At the DFT-PBEsol level, As<sub>3</sub>PNb<sub>4</sub>O<sub>16</sub> (P1) shows a formation energy referenced to the Pna21 phases of AsNbO<sub>4</sub> and PNbO<sub>4</sub> of -3.413 meV/atom.